DFT results

Task: estimate the rev-vdW-DF2//r²SCAN+rVV10 result for the etch step *Al + *NH + HF(g) + HF(g) → *Al-F + *NH-H + HF(g) (HF splitting its H-F bond over Al and NH, with a second HF as the proton's relay) on (OH + H)/AlN(10-10) (1 OH per top Al site, 1 H per top N site) (cell area 0.93 nm²) (remark: not checked against measurements; a higher saddle may lie on the way; other bonds change too; the saddle covers only a later part of the step; the surface is metastable, as it has a lower form).
Answer: barrier height ΔE‡ above the adsorbed pre-reaction complex 0.74 eV, ΔETS vs. isolated reactants -0.72 eV and overall activation energy (maximum energy rise from any state to any later state, desorption included) 1.40 eV

Q: What does r²SCAN on r²SCAN+rVV10 geometries give for a C atom (in C5H10O2; bonded to 3 H and C; one of 3 alike) of reacted tBuCOOH (turned into C6H13O2 (with CH3 from the slab, on Si)) on a-SiO2 with 2.1 OSiMe3/nm² and 2.1 OH/nm² (areal coverage of 0.69 per square nanometer) (remark: one small patch, and a learned potential made the glass; the surface is metastable, as it has a lower form; other products may be lower)?
A: The Bader charge on C in the ground state is 0.00 e, the C Bader charge (core-hole state, incl. hole charge) is -1.09 e, the number of electrons gained by the adsorbate on core-hole formation from Bader analysis, which overestimates the charge transfer is 0.11 and the full span of initial-state C 1s XPS shifts within the set of like atoms (highest − lowest) is 0.15 eV.

Task: estimate the HSE06 + transition-state theory with a kT/h prefactor result for a regular O atom near the interface of SiO2 on Si0.75Ge0.25(001) strained to Si (0.5 Å into the amorphous SiO2 from interface 2, total charge +1, reaction: H in a bond of the channel → H on the interface's O) (remark: one path at one site in one model; an end point may not be fully relaxed; more than one step, with one saddle converged; the reactants have a lower arrangement; not checked against measurements).
Answer: log10 of the zero-point-energy-corrected forward reaction frequency in Hz (s⁻¹) at 125 °C -2.1 and log10 of the zero-point-energy-corrected forward reaction frequency in Hz (s⁻¹) at 400 °C 4.3

Task: estimate the HSE06 ΔSCF on r²SCAN geometries result for a Zn atom (neighbours O at 2.00, 2.01 and 2.06 Å; H at 1.64 Å; nearest metal Ga at 2.74 Å; 1.64 Å from the defect) at interstitial H (charge -1; as H on metal; nearest metals Zn at 1.6 Å, Ga at 1.8 Å, Ga at 2.4 Å, Ga at 2.8 Å and Ga at 2.9 Å) in amorphous In-Ga-Zn-O (In:Ga:Zn = 1:4:1) (remark: not checked against measurements; a learned potential made the glass; usually not the lowest form at this charge; includes a lasting rearrangement of the glass; without the cell's charged background, about 0.2 eV higher per unit of positive charge).
Answer: EB(Zn 2p) − ⟨EB(Zn 2p, defect-free film)⟩ 0.53 eV

Q: What does HSE06 on r²SCAN geometries give for an In atom (bonded to 5 O; 3.84 Å from the defect) at an O vacancy (charge +2; the missing O was bonded to 1 In and 2 Ga; nearest metals Ga at 2.1 Å, Ga at 2.2 Å, In at 2.9 Å, In at 3.3 Å and Ga at 3.4 Å) in amorphous In-Ga mixed oxide with a molar In-to-Ga ratio of 1:2 (remark: such values missed their lab check, which had only other elements; a learned potential made the glass)?
A: The quadrupole coupling constant C_Q of ¹¹⁵In is 272 MHz.

Q: What does r²SCAN-D4//ωB97X-D3(BJ) give for the gas-phase silylation reaction MoOF4 + SiHCl3 → MoO(SiCl3)F3 + HF (remark: not checked against measurements)?
A: The enthalpy of reaction at 298 K is 116.2 kJ mol⁻¹.

Q: What does r²SCAN+rVV10 give for a loss peak (mostly the antisymmetric deformation of CH3 bonded to Sn; the higher in wavenumber of 2 such) in the infrared difference spectrum (after less before, reacting groups only, field normal to the surface, 20 cm-1 line width) of the step O-SnMe3* + H2O → O-SnMe2(OH)* + CH4 (earlier: SnMe4 binds at O-H and loses Me as CH4) on amorphous InGaZnO4 with 6.9 OH/nm² (1.2 nm² surface cell) (remark: such values missed their lab check in r2SCAN+rVV10; one small patch, and a learned potential made the glass; the product may have lower forms)?
A: The ω_harm is 1460 1/cm.

Q: What does HSE06 give for N at the O position adjacent to N at the O position in anatase titanium(IV) oxide (space group I41/amd, No. 141) (charge +1, spin 1/2, about Cs symmetry, nucleus: N with 1 N at 1.31 Å and 3 Ti at 2.05 to 2.23 Å, part of the defect and with the most spin) (remark: this charge is never the stable one)?
A: The isotropic hyperfine parameter A_iso of ¹⁴N is 11.0 MHz, the ¹⁴N anisotropic hyperfine constant b (A∥ = a + 2b) is 18.8 MHz, the ¹⁴N nuclear quadrupole coupling constant is -2.14 MHz, the asymmetry parameter η is 0.04, the Voronoi spin population of the atom is 0.381 electrons and the site-projected net spin of s character (PAW sphere) is 0.008 electrons.

Task: estimate the rev-vdW-DF2 result for the reaction Rh(EtCp)(chd)* → Rh(cyclo[C(CHCH3)CHCHCHCH])(chd)* + H* on Rh(211) precovered with 7.9 NH per nm² (1.78 nm² cell, chd: 1,3-cyclohexadiene).
Answer: r(C···H) of the scissile bond in the transition structure 1.60 Å, ν_imag of the transition state (magnitude, slab frozen) 784 1/cm, net Bader charge of the adsorbate at the transition state -0.07 e and ZPVE correction to the forward barrier height -0.12 eV

Q: What does r²SCAN on HSE06 geometries give for a substitutional S dopant adjacent to a substitutional Ge dopant in diamond cubic elemental silicon (space group Fd-3m, No. 227) (charge +1, spin 1/2, about C3v symmetry, nucleus: Si with 3 Si at 2.35 Å and 1 Ge at 2.36 Å, 2.36 Å from the atom with the most spin, mean of 3 alike) (remark: the isotropic part lacks core polarization)?
A: The isotropic hyperfine interaction with the ²⁹Si nucleus is 11.2 MHz and the ²⁹Si anisotropic HFCC A_aniso (A∥ = A_iso + 2A_aniso) is 0.39 MHz.

Task: estimate the TASK on r²SCAN geometries result for cubic BN (F-43m) with Si on 3.12% of the N sites (2.7×10²¹ cm⁻³) (periodic array of neutral dopants, at the undoped r2SCAN lattice, site symmetry 3m, no spin-orbit coupling) (remark: not checked against measurements; another form is close in energy, and other methods may prefer it).
Answer: doping-induced valence band edge shift (aligned at the host cores) -0.421 eV, Bloch spectral weight of the VB edge 69 %, fraction of the valence band edge state on silicon 2.7 %, spin splitting at the top of the valence band (E_minority − E_majority) 0.070 eV, doping-induced conduction band edge shift (aligned at the host cores) -0.012 eV and unfolded spectral weight of the conduction band minimum 96 %

Q: What does r²SCAN on HSE06 geometries give for C on B's site next to Mg on B's site in BN (space group F-43m) (charge -1, spin 1/2, about C1 symmetry, nucleus: N with 3 B at 1.49 to 1.50 Å, 2.09 Å from the atom with the most spin) (remark: this charge is never the stable one)?
A: The ¹⁴N nuclear quadrupole coupling constant is -1.65 MHz and the Voronoi spin population of the atom is 0.168 electrons.

Q: What does r²SCAN ΔSCF on r²SCAN+rVV10 geometries give for a surface O atom (bonded to Hf, and to Si of the adsorbate; 0.4 Å above the adsorbate-free surface's top heavy atom) beside reacted SiH(NMe2)3 (split into C4H13N2Si (on Hf and O) and C2H6N (on Hf)) on bare monoclinic HfO2(001) (coverage 0.95 per nm²) (remark: its lab check passed, but had no case like this; the surface is metastable, as it has a lower form; other products may be lower)?
A: The O 1s BE (vs. E_vac of the adsorbate-free surface, one-point calibration to experiment) is 536.27 eV, the XPS chemical shift of O 1s from the substrate component is 0.22 eV, the initial-state component of the O 1s binding energy shift with respect to the substrate line is -0.39 eV and the final-state contribution to the O 1s core-level shift relative to the substrate peak is 0.61 eV.

Task: estimate the r²SCAN with half a core hole result for an O atom (neighbours In at 2.07 Å (which has 5 O), In at 2.16 Å (5 O), In at 2.17 Å (5 O), In at 2.30 Å (5 O)) in amorphous In-Ga-Zn-O (In:Ga:Zn = 3:2:1) (melt-quench model no. 6, without defects, 1 eV smearing, energy calibration from the experimental ZnO peak position) (remark: not checked against measurements; a learned potential made the glass).
Answer: O K-edge XAS peak cross-section (1st of 2 peaks) 1.17 Mb and oxygen K-edge photoabsorption cross section at peak 2 of 2 1.02 Mb

Task: estimate the rev-vdW-DF2//r²SCAN+rVV10 result for the etch step *Zr + *OH + HF(g) + H2O(g) → *Zr-F + H2O(g) + H2O(g) (HF turning OH into H2O, with H2O as the proton's relay) on hydroxylated monoclinic ZrO2(-111) with 2.3 terminal OH, 2.3 bridging OH and 2.3 H2O per nm² (cell area 1.33 nm²) (remark: not checked against measurements).
Answer: pre-reaction coadsorption energy of the two molecules (negative values indicate binding) -1.56 eV, energy of reaction for infinitely separated reactants and products -0.24 eV, rxn energy (sep. reactants → sep. products, best site found) -0.47 eV and reaction energy before product desorption (relative to isolated reactants) -1.93 eV

Task: estimate the r²SCAN+rVV10 result for a gain peak (mostly the bend of NH bonded to Hf and Si) in the infrared difference spectrum (after less before, reacting groups only, field normal to the surface, 20 cm-1 line width) of the step N-H* + N-HfCl3* → (N)2HfCl2* + HCl (earlier: HfCl4 binds at N-H and loses Cl as HCl) on β-Si3N4(0001) functionalized with NH2 at 6.0/nm² and NH at 6.0/nm² (1.5 nm² surface cell) (remark: not checked against measurements; the product may have lower forms).
Answer: IR band strength gained per cell, quoted for a single line with the same peak height 14 km/mol